First-principles data

Compound  Symmetry  Case  Method  Lattice contribution to the thermal conductivity along a within one grain of size 100 nm [W/m·K]  Phonon thermal conductivity in the b direction inside one 100 nm grain [W/m·K]  κ<sub>L</sub> along c in a single 100 nm grain [W/m·K]
Y3InO6  Cmc21  at 600 K  r2SCAN meta-GGA  1.8  1.5  2.1
perovskite terbium scandate  -  at a temperature of 600 K  r2SCAN meta-GGA  1.7  1.7  1.7
high-pressure uranium trioxide  -  at a temperature of 300 K  r2SCAN meta-GGA  2.9  3.1  2.2
MoMn2P12  C2/c  at 600 K  r2SCAN meta-GGA  9.2  9.7  8.1
AgNiPd<sub>2</sub>O<sub>6</sub>  C2/m  at a temperature of 600 K  r2SCAN+U  4.0  4.2  0.89
vanadium(III) chloride  P-1  at a temperature of 300 K  r2SCAN+U+rVV10  4.2  4.1  1.6
Ni<sub>3</sub>PdO<sub>6</sub>  R3  at a temperature of 600 K  r2SCAN+U  6.3  6.3  5.5
BaAs<sub>2</sub>P  C2/m  at a temperature of 300 K  r2SCAN+rVV10  1.6  1.5  1.9
CaFeOSe  Pnma  at a temperature of 300 K  r2SCAN meta-GGA  3.3  3.3  2.5
YAlTiO<sub>5</sub>  Pbam  at a temperature of 300 K  r2SCAN meta-GGA  3.9  5.7  5.5
CsP<sub>7</sub>  Pbcm  at a temperature of 600 K  r2SCAN+rVV10  0.30  0.29  1.1
KNaTe  Pnma  at a temperature of 300 K  r2SCAN+rVV10  0.86  1.2  0.99